DFT results

Q: What does r2SCAN on r2SCAN+rVV10 geometries give for a surface Ru atom (bonded to 3 H and 9 Ru, and to Si of the adsorbate; 0.3 Å above the adsorbate-free surface's top heavy atom) beside reacted SiI4 (split into I3Si (on Ru) and I (on Ru)) on H/Ru(0001) (1 ML, fcc hollow) (at a coverage of 0.99/nm²) (remark: other products may be lower)?
A: The net Bader charge of the ruthenium atom in the ground state is -0.01 e and the Ru Bader charge (core-hole state, incl. hole charge) is -0.32 e.